First-principles data

## rhombohedral lanthanum aluminate (R3̄c, No. 167), Cᵢ, using elemental reference phases for the atomic chemical potentials
HSE06 hybrid DFT results
remark: a lower state may be missing; not checked against measurements
defect formation energy at the valence band maximum (q = -2): 15.19 eV

## hexagonal La2O3 (P-3m1), Y on La's site next to a vacancy of O, charge +1, spin 1/2, on the O site with 6 La at a mean 2.73 Å, about Cs symmetry, nucleus: La with 6 O at 2.31 to 2.76 Å, 3.89 Å from the atom with the most spin, mean of 2 alike
r2SCAN on HSE06 geometries results
atomic spin population (Voronoi partitioning): 0.118 electrons

## amorphous Ga₂O₃ (a-Ga₂O₃), Ga atom (bonded to 5 O at 1.89 to 1.96 Å), defect-free quenched configuration #8
r2SCAN with semicore states results
remark: such values missed their lab check; a learned potential made the glass
⁷¹Ga quadrupolar coupling constant C_Q: -18.5 MHz

## gaseous SiF3(OAc), name: (acetato)trifluorosilane
binary-encounter-Bethe (BEB) theory on G0W0 levels//ωB97X-D3(BJ) results
remark: not checked against measurements
Maxwell-averaged electron ionisation rate coefficient ⟨σv⟩ at T_e = 2 eV: 5.8e-17 m³/s
Maxwell-averaged electron ionisation rate coefficient ⟨σv⟩ at T_e = 3 eV: 7.8e-16 m³/s
Maxwell-averaged electron ionisation rate coefficient ⟨σv⟩ at T_e = 5 eV: 7.8e-15 m³/s
Maxwell-averaged electron ionisation rate coefficient ⟨σv⟩ at T_e = 10 eV: 5.8e-14 m³/s

## bare W(110) slab, surface W atom (bonded to 10 W, and to N of the adsorbate; 0.1 Å above the adsorbate-free surface's top heavy atom; one of 2 alike) beside the adsorbed product of the step SiH3(NiPr2) → SiH3* + NiPr2*, adsorption density 0.88 nm⁻²
r2SCAN on r2SCAN+rVV10 geometries results
remark: the product may have lower forms
Bader charge on W in the ground state: 0.27 e
Bader charge of W with the core hole (hole charge included): -0.30 e

## gaseous TiF4(NMe3), name: tetrafluoro(trimethylamine)titanium
binary-encounter-Bethe (BEB) theory on G0W0 levels//ωB97X-D3(BJ) results
remark: not checked against measurements
total electron-impact ionization cross section Q_ion(12 eV): 0.0790 Å²
total electron-impact ionization cross section Q_ion(15 eV): 0.598 Å²
total electron-impact ionization cross section Q_ion(20 eV): 3.96 Å²
total electron-impact ionization cross section Q_ion(30 eV): 9.84 Å²
total electron-impact ionization cross section Q_ion(50 eV): 15.7 Å²
total electron-impact ionization cross section Q_ion(70 eV): 17.8 Å²

## B grain-boundary diffusion in the (112̄1)[11̄00] symmetric tilt GB of HCP Ru
DFT (PBEsol) results
remark: the same calculation in r2SCAN missed its lab check
sum of migration energy along [11̄00] and any defect formation energy: 1.18 eV
sum of migration energy along [112̄6̄] and any defect formation energy: 1.39 eV
change in diffusion activation energy from bulk to boundary (direction of lowest activation energy): -0.63 eV
activation energy in the easiest direction minus the bulk value, plus the segregation energy: -0.98 eV

## clean Si(001)-(2×1) surface, band of the bend of GeH bonded to three Si (2 modes per cell) at the reacting site after the step SnH4(g) → SnH3* + H* (at neighbouring atoms of two dimers in one row (bare Ge and bare Ge)), lateral cell size 2.4 nm²
rev-vdW-DF2 results
remark: the product may have lower forms
harmonic freq. (intensity-weighted avg.): 543 cm-1

## baddeleyite-type hafnium oxide, Pd_Hf, charge +1, spin 1/2, about C1 symmetry, nucleus: Hf with 7 O at 2.04 to 2.32 Å, 2.32 Å from the atom with the most spin
PBEsol on HSE06 geometries results
remark: hardly checked against measurements for such a metal; the isotropic part lacks core polarization
isotropic component of the ¹⁷⁷Hf hyperfine tensor: -10.1 MHz
axial part (A∥ − A_iso)/2 of the ¹⁷⁷Hf hyperfine tensor: -0.33 MHz

## θ-TaN (P-6m2), V migration by the vacancy mechanism, path: the lowest for long-range travel within one plane, on Ta's site, paired with a vacancy of Ta
RPBE results
remark: not checked against measurements
lowest eigenvalue of the saddle-point elastic dipole tensor relative to the orientation-averaged ground state (positive for lattice expansion): -0.3 eV
second-largest eigenvalue of the migration dipole tensor P_sad − ⟨P_gs⟩, ground state averaged over its orientations, positive sign for dilation: 3.3 eV
largest eigenvalue of ΔP_ij = P_ij(saddle) − ⟨P_ij(ground state)⟩ averaged over orientations (positive for lattice expansion): 16.9 eV

## gas-phase protolysis MgCp2 + CH3OH → Mg(CH3O)Cp + CpH
transition-state theory with Eckart tunneling on ωB97M-V//ωB97X-D3(BJ) results
remark: this method missed its lab check on rates
log10 k at 100 °C (high-pressure limit, k in cm³ molecule⁻¹ s⁻¹): -16.5
log10 k at 200 °C (high-pressure limit, k in cm³ molecule⁻¹ s⁻¹): -15.8
log10 k at 300 °C (high-pressure limit, k in cm³ molecule⁻¹ s⁻¹): -15.4
log10 k at 400 °C (high-pressure limit, k in cm³ molecule⁻¹ s⁻¹): -15.1

## amorphous phase of In-Ga-Zn-O with 1:3:2 cation stoichiometry, Zn atom (bonded to 4 O; 3.26 Å from the defect) at an O vacancy (charge +2; the missing O was bonded to 1 In and 2 Ga; nearest metals Ga at 2.4 Å, In at 2.5 Å, Ga at 2.5 Å, Zn at 2.9 Å and Zn at 3.3 Å)
HSE06 on r2SCAN geometries results
remark: such values missed their lab check; a learned potential made the glass
⁶⁷Zn C_Q: 19.9 MHz

## adsorbate-free Co(0001) surface, ordered monolayer of the carboxylic acid C12H22O2 (R-COOH → RCOO* + ½ H2, R = undec-10-enyl)
rev-vdW-DF2 results
remark: this kind of calculation missed its lab check
most favourable monolayer density in terms of energy per molecule (of 3.81, 4.76 and 5.44): 4.76 molecules/nm²

## IrO2 (P42/mnm), Pd migration by the vacancy mechanism, on Ir's site, paired with a vacancy of Ir
r2SCAN meta-GGA results
remark: not checked against measurements; a structure wasn't relaxed in its final electronic state; activation energies built on it missed their lab check
migration barrier E_m (∥ [110]): 4.57 eV
upper bound on the migration barrier for three-dimensional diffusion: 4.62 eV
highest transition-state energy among the impurity hops, referenced to the ground-state impurity–vacancy complex: 3.45 eV

## clean alpha-Al₂O₃ (11̄02), etch step *OH + *OH → *O + H2O(g) (H2O forming from OH and a neighbouring OH; once the site has reacted with 2 HF), periodic slab with a lateral area of 1.22 nm²
RPBE//r2SCAN+rVV10 results
remark: not checked against measurements; the initial surface may have a lower form; the product is barely a minimum
reverse barrier from the adsorbed products: 0.02 eV

## magnesium oxide (MgO), Hf_Mg, total spin moment of 0 μB in the +2 charge state and 1 μB in the +1 charge state
HSE06 hybrid DFT results
remark: such energies were too low in their lab check
vertical photoionisation energy for electron release from charge state +1: 2.28 eV
E_em for hole capture at q = +1 (vertical, if radiative): 4.26 eV

## hexagonal wurtzite ZnO having Na on 8.33% of its cation sites and compensating vacancies on 4.17% of its O sites, 0 GPa, Zn₄₄Na₄O₄₆ quasirandom supercell, single configuration, one polar domain
HSE06 hybrid DFT results
remark: not checked against measurements
stiffness tensor element c11: 169 GPa
stiffness tensor element c12: 96 GPa
stiffness tensor element c13: 83 GPa
stiffness tensor element c33: 177 GPa
stiffness tensor element c44: 36 GPa

## Si-Sn co-doped m-ZrO₂ (P21/c), 3.12 cat% Si and 3.12 cat% Sn, no applied stress, one SQS realization with cell contents Zr₃₀SiSnO₆₄
r2SCAN meta-GGA results
tr(ε^S)/3 (static, relative): 19.5
lowest principal low-frequency permittivity at constant strain, electronic plus ionic: 16.3
intermediate principal component of the static permittivity tensor (clamped): 20.0
largest eigenvalue of the static dielectric tensor at fixed strain: 22.1

## amorphous In-Ga mixed oxide with a molar In-to-Ga ratio of 2:1, O atom (bonded to 3 In and 1 Ga; 3.97 Å from the defect) at an O vacancy holding two H (charge 0; as two H on metals; the missing O was bonded to 2 In and 2 Ga; nearest metals In at 1.9 Å, Ga at 2.1 Å, In at 2.1 Å, Ga at 2.9 Å and Ga at 3.4 Å)
r2SCAN meta-GGA results
remark: not checked against measurements; a learned potential made the glass; includes a lasting rearrangement of the glass; with the core hole its sign may differ
initial-state O 1s core-level binding energy shift relative to the O average in the defect-free film: 0.10 eV
defect-induced initial-state shift in the O 1s binding energy of the same atom: -0.23 eV

## Ir(Me-amd)(CO)₂(ads) → Ir(CH₃NC(CH₃)NCH₂)(CO)₂(ads) + H(ads) on the Ir(111) surface precovered with 6.2 CN per nm², 1.61 nm² cell, Me-amd: N,N'-dimethylacetamidinate
r2SCAN+rVV10//rev-vdW-DF2 results
remark: the same calculation in rev-vdW-DF2 missed its lab check on clean surfaces' barriers; the layer rearranges into a higher form than its reference, and a lower one may exist; the search may have missed a lower arrangement of the layer; it binds differently on the clean surface; the clean surface's cell may differ in width
difference in gas-referenced transition-state energy between the covered and clean surfaces (covered − clean): 0.78 eV

## wurtzite GaN (P63mc), O on N's site next to a vacancy of Ga, net spin 1 μB at charge -1 and 0 μB at charge -2
r2SCAN meta-GGA results
remark: other motions may carry the capture; the carrier moves to other atoms on the way, and a lower barrier may exist; such barriers missed their lab check, and real ones can be far lower
Marcus hole-capture barrier, q = -2: 0.53 eV

## amorphous phase of In-Ga-Zn-O with 10:1:1 cation stoichiometry, O atom (bonded to 3 In and 1 Zn at 1.99 to 2.49 Å), defect-free quenched configuration #7
LAK on r2SCAN geometries results
remark: such values missed their lab check; a learned potential made the glass
¹⁷O quadrupole coupling C_Q (eQV_zz/h): 3.53 MHz

## monoclinic zirconia (P2₁/c, No. 14), Nb_Zr–Si_Zr complex, defect charge of +1
r2SCAN meta-GGA results
remark: such values missed their lab check
initial-state chemical shift of the oxygen 1s binding energy for one atom 2.8 Å from the centre of the defect, referenced to the perfect lattice: 0.23 eV
initial-state chemical shift of the oxygen 1s binding energy for one atom 3.1 Å from the centre of the defect, referenced to the perfect lattice: 0.36 eV
initial-state chemical shift of the oxygen 1s binding energy for one atom 3.3 Å from the centre of the defect, referenced to the perfect lattice: -0.28 eV
initial-state chemical shift of the oxygen 1s binding energy for one atom 3.6 Å from the centre of the defect, referenced to the perfect lattice: 0.62 eV
initial-state chemical shift of the oxygen 1s binding energy for one atom 3.7 Å from the centre of the defect, referenced to the perfect lattice: 0.07 eV
initial-state chemical shift of the oxygen 1s binding energy for one atom 3.8 Å from the centre of the defect, referenced to the perfect lattice: 0.43 eV

## AlH(CH₃)₂* → AlH(CH₃)* + CH₃* on I-precovered, Al-terminated Al₃Ta(110) (5.7 I/nm²), simulation cell of 1.4 nm² in the surface plane
harmonic transition-state theory on optB88-vdW//rev-vdW-DF2 results
remark: the same calculation in rev-vdW-DF2 missed its lab check on clean surfaces' barriers; an adsorbed state may be short-lived; the layer rearranges into a higher form than its reference, and a lower one may exist; only an estimate, as no saddle converged; further bonds break past the saddle
log10(k_1/s⁻¹), forward step, T = 200 °C: 6.1
log10(k_1/s⁻¹), forward step, T = 300 °C: 6.9
log10(k_1/s⁻¹), forward step, T = 400 °C: 7.5

## the reaction N2H4* → 2 NH2* on Rh(111) precovered with 1.3 hfac per nm², 1.57 nm² cell, hfac: hexafluoroacetylacetonate
optB88-vdW//rev-vdW-DF2 results
remark: the same calculation in rev-vdW-DF2 missed its lab check on clean surfaces' barriers; any barrier to entering the layer is left out
TS energy vs. gas-phase reactant: -1.61 eV

## gaseous SnCl4(NHMe2), name: tetrachloro(dimethylamine)tin
binary-encounter-Bethe (BEB) theory on G0W0 levels//ωB97X-D3(BJ) results
remark: not checked against measurements
total electron-impact ionization cross section Q_ion(100 eV): 24.6 Å²
total electron-impact ionization cross section Q_ion(200 eV): 18.9 Å²
total electron-impact ionization cross section Q_ion(500 eV): 10.8 Å²
total electron-impact ionization cross section Q_ion(1000 eV): 6.50 Å²

## an interstitial O2 molecule in amorphous In-Ga-Zn oxide (In:Ga:Zn = 5:1:3), mean over sites beside voids
HSE06 (relaxed in HSE06) results
remark: a learned potential made the glass; not checked against measurements, and a related check on crystals missed
effective electron–electron correlation energy U: 0.48 eV

## one Re atom on free-standing monolayer 1T-TiS2 with two S vacancies, one in each face and as close as they can be
HSE06+rVV10 on r2SCAN+rVV10 geometries results
remark: not checked against measurements; the empty opening is metastable; a trap on the path costs more to leave; assumes that the spin changes freely
through-sheet diffusion barrier from where the atom lands: 0.96 eV

## reaction Pt(CH3)2(cod)(g) + 5/2 chd(g) → Pt(s) + 7/2 C6H6(g) + C2H4(g) + C2H2(g) + 11/2 H2(g), chd: 1,3-cyclohexadiene, cod: 1,5-cyclooctadiene
r2SCAN+rVV10//rev-vdW-DF2 results
remark: this method missed its lab check, putting depositions too far uphill
electronic reaction energy ΔE_r: 3.44 eV
ΔG_rxn (200 °C, each gas at 1 bar): -2.55 eV
ΔG_rxn (300 °C, each gas at 1 bar): -3.54 eV
ΔG_rxn (400 °C, each gas at 1 bar): -4.54 eV

## bare (110) surface of rutile SnO₂, etch step CHF3(g) → CF2 (near the surface, with no covalent bond to it) + F (on 1 Sn) + H (on 1 O) (CHF3 breaking its C-F bond), periodic slab with a lateral area of 1.29 nm²
r2SCAN+rVV10 results
remark: other bonds change too; sensitive to the slab's thickness
zero-point energy correction to the barrier relative to the adsorbed reactant: -0.17 eV
zero-point energy correction to the TS energy with respect to the isolated reactants: -0.15 eV

## anatase TiO2 (I41/amd), Cr on Ti's site, charge -1, spin 3/2, about D2d symmetry
DD-PBE0 on HSE06 geometries results
total chromium spin population: 2.76 electrons
total oxygen spin population: 0.13 electrons
total titanium spin population: 0.11 electrons

## wurtzite AlN (P63mc), B on Al's site next to a vacancy of N, net spin 1 μB at charge 0 and 0 μB at charge -1
DD-r2SCAN results
(0/−) defect level above the top of the valence band: 5.28 eV
(0/−) defect level below the bottom of the conduction band: 1.37 eV